crystal  symmetry  system  theory  result
Ra2HgP2  Ibam  -  HSE06  theoretical minimum direct energy gap 1.36 eV
CaN (31-1)  C2/m  -  r2SCAN+rVV10  surface energy σ 0.8 J/m²
Si: the Si(001) surface with 1 N, 2 O and 2 H added, structure b22044  -  -  r²SCAN  E − E_start -1.19 eV
PReZr  P-62m  -  r²SCAN  crystallographic density Dx 11.00 g/cm3; formation energy with respect to competing phases 87 meV per atom; cohesive energy (E_coh) 6.49 eV per atom; density of states at the Fermi level 0.51 per eV per atom
ZrFe2CP  Cmcm  (112) surface  RPBE  DFT-RPBE adsorption energy E_ads of H -0.77 eV
CdCl2-type cadmium dibromide (10-17)  -  -  r2SCAN+rVV10  surface energy σ 0.2 J/m²
Ba2CuSi  R3m  -  r²SCAN  net magnetic moment μ 0.0 μ_B/atom
arsenic-doped ZnTe with a dopant concentration of 10^18.1 cm⁻³, annealed at 500 °C after growth at 1000 °C, an anion share of 0.23 and a hydrogen partial pressure of 10^−1 bar  -  -  VASP (PBEsol with hybrid band edges)  log₁₀ of the free-hole density nh in cm⁻³ 17.93; log₁₀(compensating charge density/cm⁻³) 15.82; dopant supersaturation -0.742 eV
KO3Pa  Pm-3m  -  r2SCAN+rVV10  crystallographic density Dx 6.44 g/cm3; formation energy with respect to competing phases -62 meV per atom; cohesive energy (E_coh) 6.66 eV per atom
HfZrGe2  Pmn21  -  r²SCAN  crystallographic density Dx 9.34 g/cm3; formation energy with respect to competing phases 0 meV per atom; cohesive energy (E_coh) 5.75 eV per atom; density of states at the Fermi level 0.16 per eV per atom
cotunnite-type strontium dihydride  Pnma  element: H, temperature: 600, vacancies: 2  PET-MAD, by classical dynamics  log10 of the H tracer diffusion coefficient (or its upper bound) at 600 K with 2% H vacancies, from MD with a universal interatomic potential -6.01 cm²/s; log σ_ion (or upper bound) for H from uMLIP MD at T = 600 K and 2% H-site vacancy concentration -0.83 S/cm; activation energy for H diffusion with 2% H vacancies from MD with a universal potential 0.27 eV
2.5% compressively strained Br–Si3–CH3 with a sheet electron concentration of 2.2×10¹³ cm⁻²  -  -  Ours   (LDA, rigid bands)  Stark-induced change in the band gap 21 meV; gate bias voltage 1.49 V; capacitive equivalent oxide thickness (CET) 1.43 nm
BLiO12Si5  Cc  -  DD-r2SCANH  theoretical band-gap energy 10.3 eV
BiO2Tl  I-4  -  r2SCAN+rVV10  crystallographic density Dx 8.07 g/cm3; formation energy with respect to competing phases 107 meV per atom; cohesive energy (E_coh) 3.65 eV per atom
B2F2H10Sr3  Cc  -  r²SCAN  net magnetic moment μ 0.0 μ_B/atom
CaHfPd2 (001)  P4/mmm  -  r²SCAN  workfunction 2.1 eV